First-principles data

Calculations on an extra H atom at an interstitial site in an m-HfO₂(010) stack between TiN(001) electrodes, O-enriched by 7.5 per nm² (10.9 Å from the electrode's outer plane at interface 1, in the monoclinic HfO2, 9.4×10¹³ per cm²) with hybrid DFT (HSE06) (remark: one site in one model) yield a charge state q(EF = EF,electrode) of 1 e, a Bader electron transfer from the defect to the electrode of 0.37, a minimum bond length at the H atom (H–O bond) of 0.970 Å and a charge state of the H atom by Bader charge partitioning of 0.60 e.
With hybrid DFT (HSE06), we obtain for La on Zr's site in a stack of monoclinic ZrO2(010) between TiN(001) electrodes with 5.5 more O per nm² (10.8 Å from the electrode's outer plane at interface 1, in the monoclinic ZrO2, at a site bonded to 7 O, 9.2×10¹³ per cm²) (remark: one site in one model) a charge state q(EF = EF,electrode) of -1 e, a Bader electron transfer from the defect to the electrode of -0.36, a minimum bond length at the La atom (La–O bond) of 2.25 Å and a charge state of the La atom by Bader charge partitioning of 2.18 e.